We ran r2SCAN+U on monoclinic HfV3O9 in C2, no. 5 and found that its computed Eg (direct) is 1.57 eV.
When the (0 1 0) face of orthorhombic NbNi12Sb3 in Pmm2, no. 25 (spin-unpolarized) is calculated with r²SCAN, the surface energy γ is 1.52 J/m2.
We ran r²SCAN on BaCa2Ti2H14 in I4/mmm and found that its ρ_calc is 2.96 g cm⁻³, its energy relative to competing phases is -93 meV per atom and its cohesive energy is 3.12 eV/atom.
We ran r²SCAN on HfCuGa in P63/mmc and found that its G-modulus is 80 GPa and its Young's modulus is 202 GPa.
When orthorhombic Fe3Ni3Pt2 in Pmmm, no. 47 is calculated with r2SCAN+DMFT at 600 K with a fixed double counting, the magnetic-ion contribution to the states at the poorer edge of the DMFT gap (0 if there is no gap or a wide band sets it) is 0.00 %.
We ran r2SCAN+U on monoclinic CaMnGe2O6 in C2/c, no. 15 and found that its G-modulus is 47 GPa and its Young's modulus is 123 GPa.
We ran r2SCAN+rVV10 on orthorhombic F in Cmce, no. 64 and found that its heat of formation is -0.09 eV/atom.
When ZnSn2O5 in Cmcm is calculated with r²SCAN (remark: the crystal is unstable), the ΔE for O2 release is 5.27 eV per molecule.